Calculated properties

Crystal	Symmetry	Functional	Total magnetic moment per atom [μ_B/atom]
Y4NiZn3	No. 229	r2SCAN meta-GGA	0.0
Sc2MgTl	No. 225	GGA-PBEsol	0.0
HfNbSi	Pnma	GGA-PBEsol	0.0
InHSe2	No. 36	vdW-DF-cx	0.0
Li2Mg2AuCd5	No. 166	r2SCAN meta-GGA	0.0
CdS	P3m1	optB86b-vdW	0.0
CdTh(PO4)2	No. 2	r2SCAN meta-GGA	0.0
K4BeSb2	No. 166	r2SCAN meta-GGA	0.0
Pd3Te2	No. 63	r2SCAN meta-GGA	0.0
Ca2CdWO6	No. 14	r2SCAN meta-GGA	0.0
CsGaO2	No. 8	r2SCAN meta-GGA	0.0
BaCo6Ni6B6	R-3m	r2SCAN meta-GGA	0.2
BiF5	No. 87	r2SCAN meta-GGA	0.0
La(CN2)Cl	No. 11	r2SCAN meta-GGA	0.0
Ce2RuN4	No. 139	r2SCAN meta-GGA	0.0
La2PI	No. 164	r2SCAN meta-GGA	0.0
MgHgIn	No. 44	r2SCAN meta-GGA	0.0
L10 TiGa	No. 123	r2SCAN meta-GGA	0.0
ThPd2H	No. 139	r2SCAN+rVV10	0.0
K3LiCa4(BO3)4	No. 146	r2SCAN meta-GGA	0.0
I2O5	No. 14	r2SCAN+rVV10	0.0
Li5InS2	P4/nmm	r2SCAN+rVV10	0.0
Mo2TcAl2Si4	No. 21	r2SCAN meta-GGA	0.0
SrAl2TiO6	No. 63	r2SCAN meta-GGA	0.0